{"formula": "rhombohedral CaEuPBr", "sg": "#160", "xc": "r2SCAN+rVV10", "magnitude of CQ(Br) [MHz]": 14.6, "highest-frequency Br NQR line [MHz]": 7.29}
{"formula": "triclinic CrRe2Se4", "sg": "#1", "xc": "r2SCAN", "average QTAIM charge of Cr [e]": 1.01, "average QTAIM charge of Re [e]": 0.63, "average QTAIM charge of Se [e]": -0.57}
{"formula": "orthorhombic Li2PdBr5", "sg": "#63", "xc": "r2SCAN+rVV10", "intraband plasma frequency [eV]": 2.37, "rms electron group velocity at EF [×10⁵ m/s]": 8.49, "bulk resistivity × electron mean free path [×10⁻¹⁶ Ω m²]": 74.0, "lowest Drude plasma frequency [eV]": 0.16, "max. plasma freq. [eV]": 4.08, "resistivity–mean free path product along the best axis [×10⁻¹⁶ Ω m²]": 25.0}
{"formula": "orthorhombic CaPdZn2Si", "sg": "#44", "xc": "r2SCAN", "spectral extent of optical hyperbolicity [eV]": 0.00, "absorptive part ε2 of the interband dielectric function averaged from 800 to 2500 nm": 25}
{"formula": "tetragonal Rb2PaOCl5", "sg": "#107", "xc": "r2SCAN+rVV10", "shortest Pa–O distance [Å]": 1.84, "shortest Pa–Cl distance [Å]": 2.60, "shortest Rb–Cl distance [Å]": 3.53}
{"formula": "monoclinic KUOS2", "sg": "#11", "xc": "r2SCAN+rVV10", "hull distance [meV atom⁻¹]": 60, "energy of cohesion [eV atom⁻¹]": 5.31, "crystal density [g cm⁻³]": 4.78, "E_form (SOC) [eV atom⁻¹]": -2.143}
{"formula": "orthorhombic Ca3Zn8", "sg": "#71", "xc": "r2SCAN", "average QTAIM charge of Ca [e]": 1.38, "average QTAIM charge of Zn [e]": -0.52}
{"formula": "orthorhombic CoPdB", "sg": "#43", "xc": "r2SCAN", "V/N [A^3/atom]": 10.7}
{"formula": "tetragonal Mg2GaSn3", "sg": "#123", "xc": "r2SCAN", "intraband plasma frequency [eV]": 9.00, "rms electron group velocity at EF [×10⁵ m/s]": 13.0, "bulk resistivity × electron mean free path [×10⁻¹⁶ Ω m²]": 8.22, "lowest Drude plasma frequency [eV]": 8.86, "max. plasma freq. [eV]": 9.26, "resistivity–mean free path product along the best axis [×10⁻¹⁶ Ω m²]": 8.11}
{"formula": "orthorhombic ordered W0.5Mo0.5S2", "sg": "#35", "xc": "r2SCAN+rVV10", "average electron effective mass [mₑ]": 0.72}
{"formula": "Na2Cd2O3", "sg": "P21/c", "xc": "r2SCAN shifted to the HSE06 gap", "refractive index n along [010] at λ = 589 nm": 2.08, "n(589 nm, E ⊥ ab)": 2.26, "n (E ∥ a, λ = 589 nm)": 2.44}
{"formula": "CoMnCrO4", "sg": "P4122", "xc": "r2SCAN+U", "hull distance [meV atom⁻¹]": 73, "crystal density [g cm⁻³]": 5.30}